First-principles data

[transition-state theory on optB88-vdW//r²SCAN+rVV10] amorphous SiO2 with 4.1 OH/nm², reaction O-H* + Mo(C6H6)2 → O-Mo(C6H6)(C6H6·H)* at a full inhibitor layer of (dimethylamino)trimethylsilane (bound by SiMe3(NMe2) + H* → SiC3H9* + C2H7N; 2.8 per nm²), less one molecule per cell,, 1.45 nm² supercell, gas pressure 10 Pa (remark: not checked against measurements; one patch of a glass that a learned potential made; the slab has a lower form; with estimated vibrations): kB T² d ln k/dT for the reaction from the adsorbed state at 250 °C = 1.98 eV, log10 of the rate constant from the adsorbed state in s⁻¹ at 250 °C = -7.0, log kb (base 10, backward reaction, s⁻¹) at 250 °C = 1.0